With GGA-PBEsol, we obtain for bcc niobium (remark: doubtful) a density of states within about 0.4 eV of the Fermi energy of 1.374 states/eV per atom.
With WC, we obtain for CoNi2Si6 (C2/m) a density of states within about 0.4 eV of the Fermi energy of 0.182 states/eV per atom.
With GGA-PBEsol, we obtain for a neutral vacant Ti site in FeB-type titanium monosilicide (supercell size: 32 atoms) a density of states within about 0.4 eV of the Fermi energy of 0.484 states/eV per atom.
Calculations on C15 Be2Cu with BLYP yield a density of states within about 0.4 eV of the Fermi energy of 0.167 states/eV per atom.
Calculations on CuZr2Sb3 (P-4m2) with r²SCAN yield a density of states within about 0.4 eV of the Fermi energy of 0.506 states/eV per atom.
Calculations on Al4N3As (Amm2) with GGA-PBE yield a density of states within about 0.4 eV of the Fermi energy of 0.103 states/eV per atom.
With GGA-PBE, we obtain for Sc incorporated on the W sublattice in WHfO4 (Cmmm) (sublattice concentration 1/4) (remark: doubtful) a density of states within about 0.4 eV of the Fermi energy of 0.433 states/eV per atom.
Calculations on AlB2-type hafnium diboride with r²SCAN yield a density of states within about 0.4 eV of the Fermi energy of 0.085 states/eV per atom.
With r²SCAN, we obtain for L10 PdPt (P4/mmm) (remark: doubtful) a density of states within about 0.4 eV of the Fermi energy of 1.477 states/eV per atom.
Calculations on Ta incorporated on the Ti sublattice in HfTiSi2 (Pmc2_1) (doped with 25% tantalum) with PW91 (remark: doubtful: the average over energy may be far from the value at the Fermi level itself, and can even change the other way) yield a density of states within about 0.4 eV of the Fermi energy of 0.373 states/eV per atom.
Calculations on La5Sb3 (P63/mcm) with LDA yield a density of states within about 0.4 eV of the Fermi energy of 1.044 states/eV per atom.
With LDA (VWN), we obtain for δ-molybdenum mononitride (P6_3mc) a density of states within about 0.4 eV of the Fermi energy of 0.403 states/eV per atom.
Calculations on MoGeSi (Pmn2_1) with GGA-PBE yield a density of states within about 0.4 eV of the Fermi energy of 0.118 states/eV per atom.
With PBE+D3(BJ), we obtain for neutral H in an interstitial position in MgGaN (P4/nmm) (supercell size: 24 atoms) (remark: doubtful) a density of states within about 0.4 eV of the Fermi energy of 0.096 states/eV per atom.
With PBE+D3(BJ), we obtain for P substituting for Se in Li2Mg3As2Se (P4/mmm) (1 in 4) a density of states within about 0.4 eV of the Fermi energy of 0.251 states/eV per atom.
Calculations on MoWN2 (P3m1) with RPBE yield a density of states within about 0.4 eV of the Fermi energy of 0.390 states/eV per atom.
Calculations on Ga incorporated on the Si sublattice (8-fold site) in Pt3PdGe2Si2 (Pm) (sublattice concentration 1/8) with GGA-PBEsol yield a density of states within about 0.4 eV of the Fermi energy of 0.254 states/eV per atom.
Calculations on As incorporated on the S sublattice (site 4 of 4) in NbMoS4 (P-3m1) (doped with 4.17% arsenic) with PBE+D3(BJ) (remark: doubtful) yield a density of states within about 0.4 eV of the Fermi energy of 0.447 states/eV per atom.
Calculations on Pt3Pd3SiGe2 (P-6) with GGA-PBEsol yield a density of states within about 0.4 eV of the Fermi energy of 0.205 states/eV per atom and an excess enthalpy over a mechanical mixture of P-62m PtPdSi and P-62m PtPdGe of 7.759 meV atom⁻¹.
With GGA-PBE, we obtain for Sn5GeSi2 (Cm) a density of states within about 0.4 eV of the Fermi energy of 0.083 states/eV per atom and an excess enthalpy over a mechanical mixture of R3m Ge3Si and R3m Sn3Si of 6.488 meV atom⁻¹.
Calculations on Pt incorporated on the Co sublattice (site 1 of 2) in NbCo3 (P4/mmm) (doped with 16.7% platinum and biaxially strained by -2% in the (001) plane) with GGA-PBE yield a density of states within about 0.4 eV of the Fermi energy of 0.756 states/eV per atom, a spin polarisation near the Fermi level of -33.55 %, a net spin magnetic moment per cell of 2.333 μB and a largest single-site spin moment (m_max) of 0.622 μB.
With revPBE, we obtain for As incorporated on the Ge sublattice in zinc-blende SnGe (doped with 12.5% arsenic) (remark: doubtful) a density of states within about 0.4 eV of the Fermi energy of 0.171 states/eV per atom.
Calculations on NiCu3Al4 (Pmmm) with GGA-PBEsol yield a density of states within about 0.4 eV of the Fermi energy of 0.217 states/eV per atom.
Calculations on a neutral vacant Si site (site 2 of 4) in Si2CGe (P3m1) (supercell size: 32 atoms) with GGA-PBEsol yield a density of states within about 0.4 eV of the Fermi energy of 0.172 states/eV per atom.